Calculated properties

hydroxylated monoclinic-phase HfO2 (001), bridging OH site density 7.6 per nm², reaction O-H* + MgCp2 → O-Mg(C5H5)* + CpH (first ligand exchange), cell cross-section 1.06 nm² parallel to the surface | HSE06-D3(BJ)//r²SCAN+rVV10 (remark: not checked against measurements) | adsorption energy before reaction (negative if bound): -1.40 eV | overall reaction energy, from separated reactants to separated products: -1.22 eV | reaction energy ΔE, separated reactants → separated products, at the most favorable site found: -2.02 eV | reaction energy excluding product desorption (separated reactants to adsorbed products): -1.83 eV | energy needed to release the adsorbed product into the gas phase: 0.61 eV
decomposition of Al(CH3)2Cl* to Al(CH3)2* + Cl* over Al/Rh-terminated RhAl(110) in the presence of preadsorbed atomic fluorine (11.9 atoms/nm²), 1.01 nm² of surface per periodic cell | RPBE//rev-vdW-DF2 (remark: the surface itself rearranges; the layer rearranges into a higher form than its reference, and a lower one may exist; an adsorbed state may be short-lived; it may split as it lands; the layer has a lower arrangement that the search missed; may include a further rebuilding of the surface; the top lies below the separated reactants or products) | activation energy (E_a) relative to the adsorbed reactant state: -0.20 eV
Ta (Im-3m), Br trapped at a vacancy, Br next to 11 Ta | r2SCAN meta-GGA (remark: not checked against measurements) | binding energy E_b between the vacancy and the Br interstitial (zero-point vibrations omitted, positive if binding is favourable): 4.78 eV | interstitial Br–vacancy binding energy including zero-point energy (positive = attractive): 4.81 eV
diffusion of Pd along the Σ11 (113)[1-10] symmetric tilt GB in fcc Cu | RPBE (remark: the same calculation in r2SCAN missed its lab check) | E(substitutional Pd) − E(most stable Pd state there): 0.00 eV | ΔE(Pd_Cu–V_Cu) vs. the lowest-energy Pd configuration there: 0.81 eV
monoclinic ZrO2 (#14), Al-on-Zr substitution (Al_{Zr}), net charge -1 e | PBEsol (partly with r²SCAN force constants) + T-matrix (remark: not checked against measurements; the defect's scattering is probably a little low; a charged defect's resonance can depend on the cell's size; the host's anharmonic force constants fit less well than usual) | lowest resonance frequency in phonon scattering from the phase shifts, including broad resonances: 6.5 THz
SiF4(a) → SiF3(a) + F(a) on Si-terminated TaSi2(10-12) predosed to a coverage of 3.9 Cl atoms/nm², 1.53 nm² of surface per periodic cell | harmonic transition-state theory on rev-vdW-DF2 (remark: this method missed its lab check on clean surfaces' barriers) | base-10 logarithm of the forward reaction rate constant in s⁻¹ at 200 °C: 6.1 | base-10 logarithm of the forward reaction rate constant in s⁻¹ at 300 °C: 7.0 | base-10 logarithm of the forward reaction rate constant in s⁻¹ at 400 °C: 7.7 | log10 of the reverse rate constant in s⁻¹ at 300 °C, per site at unit coverages: 3.8 | log10 of the reactive sticking coefficient at 300 °C, neglecting site blocking by the layer: -5.7
ionization equilibrium [Fe(C2H7O7P2)(H2O)5]⁺ ⇌ H⁺ + [Fe(C2H6O7P2)(H2O)4] + H2O in aqueous media, ligand, in any protonation state: 1-hydroxyethane-1,1-diphosphonate | PBE0-D3(BJ)/SMD//B3LYP-D4 with no outer waters and a literature proton hydration energy (remark: the same calculation in ωB97M-V/SMD missed its lab check; the method's mean absolute error on like measurements is 4.1 log units) | pKa (25 °C): -1.3
elementary step Si2Cl6* → SiCl2SiCl3* + Cl* on CoSi(100) (Co/Si termination, CH2CHCH2 precoverage 2.6 nm⁻²), 1.17 nm² of surface per periodic cell | harmonic transition-state theory on RPBE//rev-vdW-DF2 (remark: may be too fast, as any rise to the separated fragments isn't counted) | log10 of the reactive sticking coefficient at 300 °C, neglecting site blocking by the layer: -14.6
amorphous indium gallium zinc oxide with an atomic ratio of In:Ga:Zn = 2:3:1, O atom (bonded to 2 In and 1 Ga; 3.62 Å from the defect) at an O vacancy holding two H (charge 0; as two H on metals; the missing O was bonded to 1 In and 2 Ga; nearest metals In at 1.9 Å, Ga at 2.0 Å, Ga at 2.5 Å, Ga at 3.2 Å and Ga at 3.6 Å) | HSE06 on r²SCAN geometries (remark: such values missed their lab check; a learned potential made the glass; includes a lasting rearrangement of the glass) | electric quadrupole coupling constant C_Q of the O-17 nucleus: 6.04 MHz
α-cristobalite SiO2(101) slab bearing 4.9 single silanols (≡Si-OH) per square nanometer of surface, band of the Si-O stretch of OH bonded to Si (the higher in wavenumber of 2 such; one mode per cell) at the reacting site after the step O-H* + HfCp(NMe2)3 → O-Hf(C5H5)(NMe2)2* + HNMe2, cell covering 1.6 square nanometres | rev-vdW-DF2 (remark: the product may have lower forms) | mean length of the bonds involved in the stretch: 1.623 angstrom
polar o-HfO2 with 18.8% of the cations replaced by Eu and 4.69% of the O sites left vacant as compensation, 0 GPa, Hf26Eu6O61 quasirandom supercell, single configuration | DFT (PBEsol) (remark: the polar phase is strongly distorted; a more distorted form of the stress-free polar phase is lower) | tr(ε^S)/3 (static, relative): 26.0 | long-axis (a) static dielectric constant, strain-clamped: 23.1 | static dielectric constant along b at fixed strain: 24.8 | ε_33^S (static, polar axis c): 30.0
V_O near the a-La2O3/a-HfO2 interface, 4-coordinated site (all La) in amorphous La2O3, 5.7 Å away from interface 1 | HSE06 hybrid DFT (remark: one site in one model; a lower electronic state wasn't relaxed; includes a wider rearrangement of the stack; not converged with the cell's size; this method missed its lab check) | effective correlation energy U_eff at charge state -1: 0.28 eV
reaction of adsorbed cyclo[C(CH2CH3)(O)CHCHCHCH] with adsorbed O to adsorbed cyclo[C(CH2CH3)(O)CHCCHCH] and OH on Ir(100) | harmonic transition-state theory on r²SCAN+rVV10//rev-vdW-DF2 (remark: the same calculation in rev-vdW-DF2 missed its lab check on barriers; the barrier may be too low, as DFT didn't follow the whole path) | log10 k_fwd (s⁻¹ per site, unit coverages) at 200 °C: -0.9 | log10 k_fwd (s⁻¹ per site, unit coverages) at 300 °C: 1.5 | log10 k_fwd (s⁻¹ per site, unit coverages) at 400 °C: 3.2 | log10 of the reverse rate constant in s⁻¹ at 300 °C, per site at unit coverages: 3.1
Sr/Ge co-doped zinc-blende AlN (4.17% Sr and 4.17% Ge, as fractions of cation sites), 0 GPa, Al44Sr2Ge2N48 quasirandom supercell, single configuration | r2SCAN meta-GGA (remark: not checked against measurements) | energy above the wurtzite phase: 64.9 meV per formula unit
amorphous InGaZnO4 of low density (4.75 g/cm³), O atom (neighbours Ga at 1.80 Å (which has 4 O), Ga at 1.84 Å (4 O), Zn at 2.03 Å (4 O)), defect-free, quenched sample 6, 1 eV broadening, energy scale calibrated to ZnO's measured peak | r²SCAN with half a core hole (remark: not checked against measurements; a learned potential made the glass) | σ_peak (O K-edge absorption, 1st of 2 peaks): 1.23 Mb | peak absorption cross section at the oxygen K edge (2nd peak out of 2): 1.22 Mb
HfF4 surface with (100) orientation, ligand transfer F* + BCl3 → Cl* + BFCl2, which hands Cl to a top Hf atom (originally bonded to 6 F; already with 2 Cl in place of as many F), simulation cell with a 1.52 nm² cross-section parallel to the surface | ωB97M-V//r²SCAN+rVV10 (remark: r2SCAN+rVV10 missed its lab check on barriers; other bonds change too) | activation energy E_a, referenced to the adsorbed state: 0.49 eV | relative energy of the transition state, with the separated reactants as zero: 0.16 eV | activation energy of the reverse reaction, measured from the adsorbed products: 0.78 eV | overall activation energy with desorption included, taken as the largest climb from any state to a later one: 0.71 eV
cleavage of the Nb–O bond by HCl in water for the NbO(OH)2-ONbO(OH)2 cluster model of Nb2O5, with 3 extra waters treated explicitly, 1 mol L⁻¹ preassembled etchant, metal first coordinates the incoming group | LC-ωPBE-D3(BJ)/SMD//B3LYP-D4 (remark: this method missed its lab check; the metal has fewer neighbors than in many solids, so may react far more easily than its film; the metal may hold too few waters; ωB97M-V's barriers on metals are below measured ones; forms with a further bridge, which can be much lower, were left out) | activation free energy at 25 °C (largest rise from the reactants or any earlier minimum): 33.9 kJ/mol | common logarithm of the transition-state theory (TST) rate per bond per second with 1 molar pre-associated etchant at 25 °C: 6.8
rutile GeO2, Cu-on-Ge substitution (Cu_{Ge}), defect charge -2, spin quantum number 1/2, local symmetry approx. C2h | DD-PBE0 on HSE06 geometries | total net spin on copper atoms: 0.80 electrons | total net spin on germanium atoms: 0.00 electrons | total net spin on oxygen atoms: 0.20 electrons
NbSi2 (#180), O bound to the Si vacancy | r²SCAN+rVV10 on rescaled r²SCAN geometries (remark: not checked against measurements) | base-10 logarithm of the number of vacancies per host atom needed to bind half of the oxygen atoms at 100 °C: -23.4 | base-10 logarithm of the number of vacancies per host atom needed to bind half of the oxygen atoms at 400 °C: -13.2 | base-10 logarithm of the number of vacancies per host atom needed to bind half of the oxygen atoms at 800 °C: -8.5
wurtzite GaN (P63mc), Mg on Ga's site next to a vacancy of N, net spin 1 μB at charge +1 and 0 μB at charge 0 | DD-r²SCAN (remark: one charge is never the lowest (negative U); such values missed their lab check) | PL FWHM (0 K, electron capture, initial charge +1): 0.42 eV
single antimony adatom at the B-type step edge, with its triangular microfacet, on aluminum (111) | RPBE | total-energy difference, adatom at the base of the step minus adatom on the terrace: -0.255 eV
cubic AlSb, H-on-Sb substitution (H_{Sb}), charge q = 0, off-site relaxation of H, quasi-interstitial beside the vacant site | r²SCAN + T-matrix and Boltzmann transport (remark: this method missed its lab check; rough, as it's largely extrapolated to long waves; rough, as an atom is too loosely held to be harmonic) | lattice part of the thermal conductivity at 300 K with 1 × 10²¹ defects per cm³: 3.22 W m-1 K-1
amorphous Ga-Zn oxide (Ga:Zn = 1:5), O atom (bonded to 4 Zn; 3.59 Å from the defect) (the higher in coupling of 2 such) at interstitial H (charge -1; as a hydroxyl; nearest metals Zn at 2.3 Å, Zn at 2.5 Å, Zn at 2.8 Å, Zn at 3.0 Å and Zn at 3.4 Å) | r2SCAN meta-GGA (remark: such values missed their lab check; a learned potential made the glass; metals trap two of the electrons, and in HSE06 such forms are almost never as stable as charge +1; includes a lasting rearrangement of the glass) | electric quadrupole coupling constant C_Q of the O-17 nucleus: 2.48 MHz | EFG asymmetry parameter η: 0.72
(001)-(2×1) surface of Si, clean away from the reaction site, reaction F* + H* → HF(g) (recombinative desorption) at facing atoms of two dimer rows (Si-F and Si-H), cell cross-section 2.36 nm² parallel to the surface | rev-vdW-DF2//r²SCAN+rVV10 (remark: not checked against measurements; a state with two lone dangling bonds may have a lower, spin-polarized form) | reaction energy ΔE_r to the isolated products: 2.42 eV | energy of reaction to the adsorbed products (desorption not included): 2.09 eV | energy needed to release the adsorbed product into the gas phase: 0.33 eV